crystal & system & method & remark & Gibbs energy rise at 25 °C (between the two points that set ωB97M-V's barrier) [kJ/mol] \\
\hline
neutral hydrolysis of the Si–C bond of the SiC or SiCO model cluster Si(OH)$_2$F-CH$_2$SiH$_3$ in water & model with 3 extra explicit waters, reacting associatively in pure water & B3LYP-D4/C-PCM & this method missed its lab check & 186.7 \\
HF-assisted hydrolysis of the Si–Si bond in the silicon cluster model SiH$_2$(SiH$_3$)-SiH$_3$ in aqueous solution & 3 additional explicit water molecules, 1 M etchant, direct pathway without adduct formation & B3LYP-D4/C-PCM & this method missed its lab check & 155.9 \\
reaction of the silicon oxynitride model cluster Si(NH$_2$)$_2$(OH)-OSiH$_3$ with H$_3$PO$_4$ in water to break the Si–O bond & 1 M etchant, 3 more waters treated explicitly, associative channel & B3LYP-D4/C-PCM & this method missed its lab check; probably overstates the barrier, as another protonated group would leave first; a lower path may exist & 88.0 \\
aqueous cleavage of the Si-O bond of Si(OH)2-O in the ring Si(OH)2O(SiH2O)4 (a cluster model of SiO2) by acid hydrolysis with H3O⁺ & 1 M etchant, 3 more waters treated explicitly, associative channel & B3LYP-D4/C-PCM & this method missed its lab check; probably too high, as the hydronium must stay beside the bond & 93.0 \\
aqueous Si(GeH$_3$)F$_2$-GeH$_3$ + HF reaction (Si–Ge cleavage, SiGe cluster model) & 1 M etchant, 3 more waters treated explicitly, associative channel & B3LYP-D4/C-PCM & this method missed its lab check; ωB97M-V's barriers for Ge and SiGe are far above those from measured etch rates & 86.5 \\
aqueous cleavage of the Si-O bond of Si(CH3)2(CH2OC(O)(C(CH3)(=CH2)))-OCH2CH3 by acid hydrolysis with H3O⁺ & 1 M etchant, 3 more waters treated explicitly, associative channel & B3LYP-D4/C-PCM & this method missed its lab check & 72.7 \\
aqueous oxidation of the Si-H bond of Si(SiH3)3-H (a cluster model of silicon) by H2O2 with HF & 3 additional explicit water molecules, 1 M preassociated etchant, single-step oxidation & B3LYP-D4/C-PCM & this method missed its lab check; B3LYP-D4 and ωB97M-V disagree, so the saddle may be misplaced & 121.1 \\
the aqueous cleavage of the Sn-O bond of Sn(OH)3-OGa(OH)2(H2O) (a cluster model of an oxide of In, Ga, Zn or Sn, such as IGZO or ITO) by HCl & 3 further explicit waters, etchant at 1 mol/L, its parts already together, a path on which the metal first binds the new group & B3LYP-D4/C-PCM & this method missed its lab check; the metal has fewer neighbors than in many solids, so may react far more easily than its film; the metal may hold too few waters; ωB97M-V's barriers on metals are below measured ones; forms with a further bridge, which can be much lower, were left out & 44.7 \\
the aqueous cleavage of the Si-O bond of Si(OH)2F-OSi(OH)3 (a cluster model of SiO2) by HO2⁻ (keeping its O-O bond) & 3 further explicit waters, etchant at 1 mol/L, associative path & B3LYP-D4/C-PCM & this method missed its lab check & 64.4 \\
Si-Si bond breaking in Si(OSiH$_3$)(SiH$_3$)$_2$-SiH$_3$ (cluster model of Si with a native oxide overlayer, etchant: OH⁻, solvent: water) & 1 M etchant, 3 more waters treated explicitly, associative channel & B3LYP-D4/C-PCM & this method missed its lab check; rough, as its top isn't a saddle & 34.5 \\
Ge–O bond cleavage in Ge(OH)$_3$-OGe(OH)$_3$ (a cluster model of GeO$_2$) by OH⁻ in aqueous solution & 1 M etchant, 3 more waters treated explicitly, associative channel & B3LYP-D4/C-PCM & this method missed its lab check & 34.2 \\
Si(OH)F$_2$-H + H$_2$O$_2$ reaction (Si–H oxidation, aqueous) & microsolvated by 3 additional H2O, c(etchant) = 1 mol/L, oxidation in multiple steps & B3LYP-D4/C-PCM & this method missed its lab check & 78.0 \\
aqueous oxidation of the Si-Si bond of Si(SiH3)2(OH)-SiH3 (a cluster model of silicon) by peracetic acid with HF & stepwise oxidation by 1 molar preassociated etchant with 3 added explicit waters & B3LYP-D4/C-PCM & this method missed its lab check & 87.5 \\
aqueous cleavage of the Ti-N bond of Ti(OH)3-NHTi(OH)3 (a cluster model of the oxidised surface of a nitride of Ti) by acetic acid & explicit solvation by 3 further H2O, 1 mol dm⁻³ etchant, mechanism in which the metal first coordinates the new ligand & B3LYP-D4/C-PCM & this method missed its lab check; a lower path may exist; the metal has fewer neighbors than in many solids, so may react far more easily than its film; the metal may hold too few waters; ωB97M-V's barriers on metals are below measured ones; forms with a further bridge, which can be much lower, were left out & 12.0 \\
the aqueous cleavage of the Si-Si bond of SiH2(OH)-Si(OH)3 (a cluster model of silicon) by HF & 3 further explicit waters, etchant at 1 mol/L, associative path & B3LYP-D4/C-PCM & this method missed its lab check & 92.3 \\
breaking of the Si-N bond by HF$_2$⁻(aq) in SiN_x modeled as the cluster SiF$_3$-NHSiH$_3$ & 1 M etchant, 3 more waters treated explicitly, associative channel & B3LYP-D4/C-PCM & this method missed its lab check; ωB97M-V's Si-N barriers are far below those from measured etch rates & 27.5 \\